crystal & space group & method & maximum polar LO phonon wavenumber [1/cm] & observed \\
\hline
calcium zinc oxysulfide & Cmc2$_1$ & r²SCAN & 613 & - \\
bismuth scandium selenide Bi$_3$ScSe$_6$ & P2$_1$/m & r²SCAN and r²SCAN+rVV10 & 230 & - \\
strontium mercury oxide SrHgO$_2$ & R-3m & r²SCAN & 721 & - \\
Eu2(C2O4)(HPO3)2·4H2O & P-1 & r²SCAN and HSE06 & 3679 & - \\
TlTbTe2 & R-3m & r²SCAN and r²SCAN+rVV10 & 161 & - \\
Cu$_2$As$_4$S$_3$Cl$_2$ & P2$_1$/m & r²SCAN and r²SCAN+rVV10 & 377 & - \\
hafnium palladium indium antimonide Hf$_2$Pd$_2$InSb & I-42d & r²SCAN & 202 & - \\
strontium chromium tantalum oxide Sr$_2$CrTaO$_6$ & I4/m & r²SCAN+U and HSE06 & 781 & - \\
AgSiP & R3m & r²SCAN & 531 & - \\
gadolinium lutetium oxide Gd$_3$Lu$_{13}$O$_{24}$ & C2 & r²SCAN and HSE06 & 621 & - \\
Sr$_6$CaZrB$_6$O$_{18}$ & R-3 & r²SCAN & 1380 & - \\
Na2Mg(SO4)2·4H2O & P21/c & r²SCAN & 3542 & - \\
strontium nickel vanadium oxide SrNi$_2$V$_2$O$_8$ & I4$_1$cd & r²SCAN+U and HSE06 & 925 & - \\
Ca2BiO2(AsO4) & Cmc21 & r²SCAN & 854 & - \\
silver palladium fluoride AgPdF$_6$ & P-1 & r²SCAN and HSE06 & 647 & - \\
orthorhombic bismuth metasilicate & Cmc2$_1$ & r²SCAN & 1075 & - \\
InBa$_2$O$_3$Br & P4/nmm & r²SCAN & 619 & - \\
BaCa3Te4 & P63/mmc & r²SCAN and r²SCAN+rVV10 & 219 & - \\
magnesium chromium oxide Mg$_2$Cr$_2$O$_7$ & P-1 & r²SCAN+U and HSE06 & 1065 & - \\
CuAu-ordered Ga$_2$AsP & - & r²SCAN & 371 & - \\
B2 potassium fluoride & - & r²SCAN & 323 & KF (rock salt, Fm-3m): zone-centre LO phonon 334 cm⁻¹ \\
spinel CdY$_2$S$_4$ & Fd-3m & r²SCAN and r²SCAN+rVV10 & 345 & - \\
tantalum vanadium molybdenum oxide TaV$_2$MoO$_6$ & R3 & r²SCAN+U and HSE06 & 727 & - \\
Cd(OH)2 & P-3m1 & r²SCAN and r²SCAN+rVV10 & 3776 & - \\